According to LAK on r²SCAN geometries, an O atom (neighbours Ga at 1.86 Å (which has 4 O), Ga at 1.87 Å (3 O), Ga at 2.04 Å (4 O); 2.04 Å from the defect) at an O vacancy holding one H (charge 0; as H on metal; the missing O was bonded to 2 Ga and 1 Zn; nearest metals Ga at 1.7 Å, Zn at 2.0 Å, Ga at 2.3 Å, Zn at 3.0 Å and Zn at 3.4 Å) in low-density a-InGaZnO4 (ρ = 5.24 g/cm³) (remark: a learned potential made the glass; it may ionize in a larger cell; this form is never the stable one in HSE06) has an atomic s spin population ρs in the PAW sphere of 0.006 electrons and a p-electron spin moment of the atom within its PAW sphere of 0.069 electrons.
According to LAK on r²SCAN geometries, an In atom (neighbours O at 2.12, 2.13, 2.15, 2.15, 2.31 and 2.33 Å; nearest metal Ga at 3.11 Å; 4.89 Å from the defect) at an O vacancy (charge +1; the missing O was bonded to 1 In and 2 Ga; nearest metals Ga at 1.6 Å, In at 1.8 Å, Ga at 2.6 Å, Ga at 3.3 Å and In at 3.4 Å) in a-InGaO (In:Ga = 1:2) (remark: a learned potential made the glass; this form is never the stable one in HSE06) has an atomic s spin population ρs in the PAW sphere of 0.001 electrons, a p-electron spin moment of the atom within its PAW sphere of 0.001 electrons and a d-projected spin population within the atomic PAW sphere of 0.001 electrons.